Computed values

Q: What does collision theory for hard spheres 5 Å across give for the gas-phase oxidative addition Ru(chd)(CO)2 + SiH4 → RuH(SiH3)(chd)(CO)2 (chd: 1,3-cyclohexadiene) (remark: not checked against measurements; no saddle was found, and the real rate may be far lower; may be far slower at low pressure)?
A: The log10 k∞ at 100 °C (upper limit, k∞ in cm³ molecule⁻¹ s⁻¹) is -9.4, the log10 k∞ at 200 °C (upper limit, k∞ in cm³ molecule⁻¹ s⁻¹) is -9.3, the log10 k∞ at 300 °C (upper limit, k∞ in cm³ molecule⁻¹ s⁻¹) is -9.3 and the log10 k∞ at 400 °C (upper limit, k∞ in cm³ molecule⁻¹ s⁻¹) is -9.3.

Task: estimate the collision-limit rate theory on ωB97M-V//ωB97X-D3(BJ) result for the metathesis reaction NbBr₅ + Al(CH₃)₂Cl → NbBr₄Cl + Al(CH₃)₂Br in the gas phase (remark: not checked against measurements; no saddle was found, and the real rate may be far lower).
Answer: log10 k∞ at 100 °C (upper limit, k∞ in cm³ molecule⁻¹ s⁻¹) -9.8, log10 k∞ at 200 °C (upper limit, k∞ in cm³ molecule⁻¹ s⁻¹) -9.7, log10 k∞ at 300 °C (upper limit, k∞ in cm³ molecule⁻¹ s⁻¹) -9.7 and log10 k∞ at 400 °C (upper limit, k∞ in cm³ molecule⁻¹ s⁻¹) -9.6

Task: estimate the collision-limit rate theory on ωB97M-V//ωB97X-D3(BJ) result for the gas-phase ligand exchange Sc(N(CH3)2)3 + AlH3 → ScH(N(CH3)2)2 + AlH2(N(CH3)2) (remark: not checked against measurements; no saddle was found, and the real rate may be far lower; the pair may be trapped as a complex).
Answer: log10 k∞ at 100 °C (upper limit, k∞ in cm³ molecule⁻¹ s⁻¹) -9.4, log10 k∞ at 200 °C (upper limit, k∞ in cm³ molecule⁻¹ s⁻¹) -9.3, log10 k∞ at 300 °C (upper limit, k∞ in cm³ molecule⁻¹ s⁻¹) -9.3 and log10 k∞ at 400 °C (upper limit, k∞ in cm³ molecule⁻¹ s⁻¹) -9.2

Q: What does collision-limit rate theory on CCSD(T)//ωB97X-D3(BJ) give for the gas-phase ligand exchange Al(CH3CH(CH3)O)(CH3)2 + Zn(C2H5)2 → Al(C2H5)(CH3)2 + Zn(CH3CH(CH3)O)(C2H5) (remark: not checked against measurements; no saddle was found, and the real rate may be far lower)?
A: The log10 k∞ at 100 °C (upper limit, k∞ in cm³ molecule⁻¹ s⁻¹) is -20.5, the log10 k∞ at 200 °C (upper limit, k∞ in cm³ molecule⁻¹ s⁻¹) is -18.1, the log10 k∞ at 300 °C (upper limit, k∞ in cm³ molecule⁻¹ s⁻¹) is -16.6 and the log10 k∞ at 400 °C (upper limit, k∞ in cm³ molecule⁻¹ s⁻¹) is -15.4.

Q: What does collision-limit rate theory on r2SCAN-D4//ωB97X-D3(BJ) give for the ligand-exchange reaction RhCl(CO)₂ + Al(N(CH₃)₂)3 → Rh(N(CH₃)₂)(CO)₂ + Al(N(CH₃)₂)2Cl in the gas phase (remark: not checked against measurements; no saddle was found, and the real rate may be far lower; the pair may be trapped as a complex)?
A: The log10 k∞ at 100 °C (upper limit, k∞ in cm³ molecule⁻¹ s⁻¹) is -9.6, the log10 k∞ at 200 °C (upper limit, k∞ in cm³ molecule⁻¹ s⁻¹) is -9.6, the log10 k∞ at 300 °C (upper limit, k∞ in cm³ molecule⁻¹ s⁻¹) is -9.5 and the log10 k∞ at 400 °C (upper limit, k∞ in cm³ molecule⁻¹ s⁻¹) is -9.5.

Task: estimate the collision-limit rate theory on PW6B95-D3(BJ)//ωB97X-D3(BJ) result for the gas-phase ligand exchange Hf(N(CH3)2)4 + AlH3 → HfH(N(CH3)2)3 + AlH2(N(CH3)2) (remark: not checked against measurements; no saddle was found, and the real rate may be far lower; the pair may be trapped as a complex).
Answer: log10 k∞ at 100 °C (upper limit, k∞ in cm³ molecule⁻¹ s⁻¹) -9.4, log10 k∞ at 200 °C (upper limit, k∞ in cm³ molecule⁻¹ s⁻¹) -9.4, log10 k∞ at 300 °C (upper limit, k∞ in cm³ molecule⁻¹ s⁻¹) -9.3 and log10 k∞ at 400 °C (upper limit, k∞ in cm³ molecule⁻¹ s⁻¹) -9.3

Q: What does collision-limit rate theory on ωB97M-V//ωB97X-D3(BJ) give for the metathesis reaction ScBr₃ + Zn(C₂H₅)₂ → Sc(C₂H₅)Br₂ + Zn(C₂H₅)Br in the gas phase (remark: not checked against measurements; no saddle was found, and the real rate may be far lower)?
A: The log10 k∞ at 100 °C (upper limit, k∞ in cm³ molecule⁻¹ s⁻¹) is -11.1, the log10 k∞ at 200 °C (upper limit, k∞ in cm³ molecule⁻¹ s⁻¹) is -10.7, the log10 k∞ at 300 °C (upper limit, k∞ in cm³ molecule⁻¹ s⁻¹) is -10.4 and the log10 k∞ at 400 °C (upper limit, k∞ in cm³ molecule⁻¹ s⁻¹) is -10.1.

Q: What does collision-limit rate theory on CCSD(T)//ωB97X-D3(BJ) give for the gas-phase reaction AlF₃ + N₂H₄ → Al(NH₂NH)F₂ + HF (remark: the same calculation in ωB97M-V missed its lab check on rates; no saddle was found, and the real rate may be far lower; the pair may be trapped as a complex)?
A: The log10 k∞ at 100 °C (upper limit, k∞ in cm³ molecule⁻¹ s⁻¹) is -19.0, the log10 k∞ at 200 °C (upper limit, k∞ in cm³ molecule⁻¹ s⁻¹) is -16.9, the log10 k∞ at 300 °C (upper limit, k∞ in cm³ molecule⁻¹ s⁻¹) is -15.6 and the log10 k∞ at 400 °C (upper limit, k∞ in cm³ molecule⁻¹ s⁻¹) is -14.6.

Task: estimate the collision-limit rate theory on CCSD(T)//ωB97X-D3(BJ) result for the gas-phase protolysis RhCl(CO)2 + (CH3)3CNH2 → Rh((CH3)3CNH)(CO)2 + HCl (remark: the same calculation in ωB97M-V missed its lab check on rates; no saddle was found, and the real rate may be far lower; the pair may be trapped as a complex).
Answer: log10 k∞ at 100 °C (upper limit, k∞ in cm³ molecule⁻¹ s⁻¹) -18.5, log10 k∞ at 200 °C (upper limit, k∞ in cm³ molecule⁻¹ s⁻¹) -17.0, log10 k∞ at 300 °C (upper limit, k∞ in cm³ molecule⁻¹ s⁻¹) -16.0 and log10 k∞ at 400 °C (upper limit, k∞ in cm³ molecule⁻¹ s⁻¹) -15.2

Task: estimate the collision-limit rate theory on PBE0-D3(BJ)//ωB97X-D3(BJ) result for the gas-phase oxidative addition CoCp(CO) + HCl → CoHCpCl(CO) (remark: the same calculation in ωB97M-V missed its lab check on rates; no saddle was found, and the real rate may be far lower; a species has a lower, rearranged form; one step's saddle wasn't found in DFT; needs a change of spin, so may be far slower; may be far slower at low pressure).
Answer: log10 of the upper-bound rate coefficient in cm³/(molecule·s) at the high-pressure limit (HPL) for the singlet route at 100 °C -9.5, log10 of the upper-bound rate coefficient in cm³/(molecule·s) at the high-pressure limit (HPL) for the singlet route at 200 °C -10.1, log10 of the upper-bound rate coefficient in cm³/(molecule·s) at the high-pressure limit (HPL) for the singlet route at 300 °C -10.6 and log10 of the upper-bound rate coefficient in cm³/(molecule·s) at the high-pressure limit (HPL) for the singlet route at 400 °C -11.0

Task: estimate the collision theory for hard spheres 5 Å across result for the gas-phase oxidative addition Ru(cymene) + H2 → RuH2(cymene) (cymene: p-cymene) (remark: not checked against measurements; no saddle was found, and the real rate may be far lower; needs a change of spin, so may be far slower; may be far slower at low pressure).
Answer: log10 of the upper-bound rate coefficient in cm³/(molecule·s) at the high-pressure limit (HPL) for the singlet route at 100 °C -8.8, log10 of the upper-bound rate coefficient in cm³/(molecule·s) at the high-pressure limit (HPL) for the singlet route at 200 °C -8.8, log10 of the upper-bound rate coefficient in cm³/(molecule·s) at the high-pressure limit (HPL) for the singlet route at 300 °C -8.7 and log10 of the upper-bound rate coefficient in cm³/(molecule·s) at the high-pressure limit (HPL) for the singlet route at 400 °C -8.7

Q: What does collision-limit rate theory on ωB97M-V//ωB97X-D3(BJ) give for the metathesis reaction ZrCl₄ + BH₃ → ZrHCl₃ + BH₂Cl in the gas phase (remark: not checked against measurements; no saddle was found, and the real rate may be far lower)?
A: The log10 k∞ at 100 °C (upper limit, k∞ in cm³ molecule⁻¹ s⁻¹) is -21.4, the log10 k∞ at 200 °C (upper limit, k∞ in cm³ molecule⁻¹ s⁻¹) is -18.5, the log10 k∞ at 300 °C (upper limit, k∞ in cm³ molecule⁻¹ s⁻¹) is -16.6 and the log10 k∞ at 400 °C (upper limit, k∞ in cm³ molecule⁻¹ s⁻¹) is -15.2.

Task: estimate the collision theory for hard spheres 5 Å across result for the gas-phase ligand exchange GaF3 + BCl3 → GaClF2 + BCl2F (remark: not checked against measurements; no saddle was found, and the real rate may be far lower).
Answer: log10 k∞ at 100 °C (upper limit, k∞ in cm³ molecule⁻¹ s⁻¹) -9.5, log10 k∞ at 200 °C (upper limit, k∞ in cm³ molecule⁻¹ s⁻¹) -9.5, log10 k∞ at 300 °C (upper limit, k∞ in cm³ molecule⁻¹ s⁻¹) -9.5 and log10 k∞ at 400 °C (upper limit, k∞ in cm³ molecule⁻¹ s⁻¹) -9.4

Q: What does collision-limit rate theory on r2SCAN-D4//ωB97X-D3(BJ) give for the gas-phase reaction NiCl₂ + N₂H₄ → Ni(NH₂NH)Cl + HCl (remark: the same calculation in ωB97M-V missed its lab check on rates; no saddle was found, and the real rate may be far lower; a ground state's spin is unsure; the pair may be trapped as a complex)?
A: The log10 k∞ at 100 °C (upper limit, k∞ in cm³ molecule⁻¹ s⁻¹) is -14.4, the log10 k∞ at 200 °C (upper limit, k∞ in cm³ molecule⁻¹ s⁻¹) is -13.1, the log10 k∞ at 300 °C (upper limit, k∞ in cm³ molecule⁻¹ s⁻¹) is -12.3 and the log10 k∞ at 400 °C (upper limit, k∞ in cm³ molecule⁻¹ s⁻¹) is -11.7.

Task: estimate the collision-limit rate theory on PBE0-D3(BJ)//ωB97X-D3(BJ) result for the metathesis reaction ZnCl₂ + BH₃ → ZnHCl + BH₂Cl in the gas phase (remark: not checked against measurements; no saddle was found, and the real rate may be far lower).
Answer: log10 k∞ at 100 °C (upper limit, k∞ in cm³ molecule⁻¹ s⁻¹) -9.8, log10 k∞ at 200 °C (upper limit, k∞ in cm³ molecule⁻¹ s⁻¹) -9.5, log10 k∞ at 300 °C (upper limit, k∞ in cm³ molecule⁻¹ s⁻¹) -9.4 and log10 k∞ at 400 °C (upper limit, k∞ in cm³ molecule⁻¹ s⁻¹) -9.3

Task: estimate the collision-limit rate theory on PBE0-D3(BJ)//ωB97X-D3(BJ) result for the gas-phase ligand exchange Ti(N(CH3)2)2Cl2 + AlH3 → TiH(N(CH3)2)Cl2 + AlH2(N(CH3)2) (remark: not checked against measurements; no saddle was found, and the real rate may be far lower; the pair may be trapped as a complex).
Answer: log10 k∞ at 100 °C (upper limit, k∞ in cm³ molecule⁻¹ s⁻¹) -12.7, log10 k∞ at 200 °C (upper limit, k∞ in cm³ molecule⁻¹ s⁻¹) -11.7, log10 k∞ at 300 °C (upper limit, k∞ in cm³ molecule⁻¹ s⁻¹) -10.9 and log10 k∞ at 400 °C (upper limit, k∞ in cm³ molecule⁻¹ s⁻¹) -10.4

Task: estimate the collision-limit rate theory on CCSD(T)//ωB97X-D3(BJ) result for the gas-phase ligand exchange NbF5 + AlI3 → NbF4I + AlFI2 (remark: not checked against measurements; no saddle was found, and the real rate may be far lower).
Answer: log10 k∞ at 100 °C (upper limit, k∞ in cm³ molecule⁻¹ s⁻¹) -9.8, log10 k∞ at 200 °C (upper limit, k∞ in cm³ molecule⁻¹ s⁻¹) -9.7, log10 k∞ at 300 °C (upper limit, k∞ in cm³ molecule⁻¹ s⁻¹) -9.7 and log10 k∞ at 400 °C (upper limit, k∞ in cm³ molecule⁻¹ s⁻¹) -9.6

Task: estimate the collision-limit rate theory on PW6B95-D3(BJ)//ωB97X-D3(BJ) result for the metathesis reaction TaCl₅ + AlI₃ → TaCl₄I + AlClI₂ in the gas phase (remark: not checked against measurements; no saddle was found, and the real rate may be far lower).
Answer: log10 k∞ at 100 °C (upper limit, k∞ in cm³ molecule⁻¹ s⁻¹) -9.9, log10 k∞ at 200 °C (upper limit, k∞ in cm³ molecule⁻¹ s⁻¹) -9.8, log10 k∞ at 300 °C (upper limit, k∞ in cm³ molecule⁻¹ s⁻¹) -9.8 and log10 k∞ at 400 °C (upper limit, k∞ in cm³ molecule⁻¹ s⁻¹) -9.7

Task: estimate the collision-limit rate theory on PW6B95-D3(BJ)//ωB97X-D3(BJ) result for the metathesis reaction MoO₂F₂ + Al(CH₃)₂Cl → MoO₂ClF + Al(CH₃)₂F in the gas phase (remark: not checked against measurements; no saddle was found, and the real rate may be far lower).
Answer: log10 k∞ at 100 °C (upper limit, k∞ in cm³ molecule⁻¹ s⁻¹) -9.5, log10 k∞ at 200 °C (upper limit, k∞ in cm³ molecule⁻¹ s⁻¹) -9.5, log10 k∞ at 300 °C (upper limit, k∞ in cm³ molecule⁻¹ s⁻¹) -9.5 and log10 k∞ at 400 °C (upper limit, k∞ in cm³ molecule⁻¹ s⁻¹) -9.4

Task: estimate the collision-limit rate theory on r2SCAN-D4//ωB97X-D3(BJ) result for the gas-phase ligand exchange RuCp2 + Al(CH3)3 → Ru(CH3)Cp + Al(CH3)2Cp (remark: not checked against measurements; no saddle was found, and the real rate may be far lower; one step's saddle wasn't found in DFT).
Answer: log10 k∞ at 100 °C (upper limit, k∞ in cm³ molecule⁻¹ s⁻¹) -47.5, log10 k∞ at 200 °C (upper limit, k∞ in cm³ molecule⁻¹ s⁻¹) -38.8, log10 k∞ at 300 °C (upper limit, k∞ in cm³ molecule⁻¹ s⁻¹) -33.2 and log10 k∞ at 400 °C (upper limit, k∞ in cm³ molecule⁻¹ s⁻¹) -29.2

Q: What does collision-limit rate theory on ωB97M-V//ωB97X-D3(BJ) give for the metathesis reaction NbCl₅ + BH₃ → NbHCl₄ + BH₂Cl in the gas phase (remark: not checked against measurements; no saddle was found, and the real rate may be far lower)?
A: The log10 k∞ at 100 °C (upper limit, k∞ in cm³ molecule⁻¹ s⁻¹) is -9.2, the log10 k∞ at 200 °C (upper limit, k∞ in cm³ molecule⁻¹ s⁻¹) is -9.2, the log10 k∞ at 300 °C (upper limit, k∞ in cm³ molecule⁻¹ s⁻¹) is -9.1 and the log10 k∞ at 400 °C (upper limit, k∞ in cm³ molecule⁻¹ s⁻¹) is -9.1.

Task: estimate the collision-limit rate theory on PW6B95-D3(BJ)//ωB97X-D3(BJ) result for the vapor-phase reaction of NiCl₂(TMEDA) with AlH₃ to form NiHCl(TMEDA) and AlH₂Cl (tmeda: tetramethylethylenediamine) (remark: not checked against measurements; no saddle was found, and the real rate may be far lower; a ground state's spin is unsure; the pair may be trapped as a complex).
Answer: log10 k∞ at 100 °C (upper limit, k∞ in cm³ molecule⁻¹ s⁻¹) -9.7, log10 k∞ at 200 °C (upper limit, k∞ in cm³ molecule⁻¹ s⁻¹) -9.5, log10 k∞ at 300 °C (upper limit, k∞ in cm³ molecule⁻¹ s⁻¹) -9.4 and log10 k∞ at 400 °C (upper limit, k∞ in cm³ molecule⁻¹ s⁻¹) -9.4

Task: estimate the collision-limit rate theory on ωB97M-V//ωB97X-D3(BJ) result for the gas-phase ligand exchange MoO2Br2 + AlCl3 → MoO2BrCl + AlBrCl2 (remark: not checked against measurements; no saddle was found, and the real rate may be far lower).
Answer: log10 k∞ at 100 °C (upper limit, k∞ in cm³ molecule⁻¹ s⁻¹) -9.9, log10 k∞ at 200 °C (upper limit, k∞ in cm³ molecule⁻¹ s⁻¹) -9.8, log10 k∞ at 300 °C (upper limit, k∞ in cm³ molecule⁻¹ s⁻¹) -9.7 and log10 k∞ at 400 °C (upper limit, k∞ in cm³ molecule⁻¹ s⁻¹) -9.7

Q: What does collision-limit rate theory on r2SCAN-D4//ωB97X-D3(BJ) give for the gas-phase reaction InF₃ + CH₃OH → In(CH₃O)F₂ + HF (remark: the same calculation in ωB97M-V missed its lab check on rates; no saddle was found, and the real rate may be far lower)?
A: The log10 k∞ at 100 °C (upper limit, k∞ in cm³ molecule⁻¹ s⁻¹) is -12.7, the log10 k∞ at 200 °C (upper limit, k∞ in cm³ molecule⁻¹ s⁻¹) is -12.0, the log10 k∞ at 300 °C (upper limit, k∞ in cm³ molecule⁻¹ s⁻¹) is -11.5 and the log10 k∞ at 400 °C (upper limit, k∞ in cm³ molecule⁻¹ s⁻¹) is -11.2.